Computed values

1. Ni₅AgIn₆ (Pmmm), cadmium-on-indium substitution (next to 2 Ag and 4 Ni), 16.7% Cd-doped: DFT-PBE a-axis length 4.421 Å, lattice parameter b 5.481 Å, c lattice constant 9.187 Å, mean dopant-site bond length (CN = 6) 2.734 Å, volume change per atom 0.028 %
2. TiMoN2 (P-6): DFT (r2SCAN) a-axis length 5.077 Å, c lattice constant 5.664 Å
3. AgAl3 (Cmmm): DFT-PBEsol a-axis length 5.780 Å, lattice parameter b 8.055 Å, c lattice constant 2.809 Å
4. boron nitride (BN) (F-43m), zinc-on-boron substitution, 12.5% Zn-doped: DFT-PBE a-axis length 3.754 Å, mean dopant-site bond length (CN = 4) 1.806 Å, volume change per atom 11.16 %